DFT results

Compound, Space group, Functional, Remark, ΔH_f [eV per atom], expt.
orthorhombic Au5Cu6Zn, Immm, PET-OMAD-S (machine-learned potential), -, -0.08, -
hexagonal La2Cu3Al, P63/mmc, DFT-r2SCAN, -, -0.27, -
cubic Co7Ni, Fm-3m, DFT-PBEsol, -, 0.01, -
orthorhombic Sb2S3, -, MS1, doubtful: it includes the strain energy of another functional's geometry, -0.21, "formation enthalpy = -36 kcal/mol, or -0.312 eV/atom (298 K)"
tetragonal CrAl4, I4/m, DFT-HSE06, doubtful: it includes the strain energy of another functional's geometry, 0.10, CrAl4 (ε): formation enthalpy = -85.9 kJ/mol
monoclinic SrAu8Ag3, Cm, DFT-PBEsol, -, -0.17, -
PdGa3, Cmcm, DFT-r2SCAN, -, -0.32, -
monoclinic Zr3TiSe2Te6, P2/m, r2SCAN+D3(BJ), -, -1.11, -
monoclinic Pd2Cu2Sn, C2/m, DFT-HSE06, doubtful: it includes the strain energy of another functional's geometry, -0.39, -
monoclinic Te2BiAsCl2, Cm, rVV10, -, -0.56, -
monoclinic RbBS3, P21/c, DFT-HSE06, -, -0.80, -
orthorhombic VSnS3Se, Ima2, DFT-r2SCAN, -, -0.67, -
wurtzite AlP, -, DFT (LDA), doubtful: it includes the strain energy of another functional's geometry, -0.61, "AlP (F-43m): formation enthalpy = -166.5 kJ/mol, or -0.8628 eV/atom (single crystal, 298 K)"
orthorhombic Ru5Ni5IrCo, Imm2, DFT-PBEsol, -, 0.13, -
orthorhombic Sc3InZn2N2, Amm2, PET-MAD-S 1.6 (machine-learned potential), -, -1.00, -
triclinic SrCaGe4O10, P1, DFT (LDA), -, -2.48, -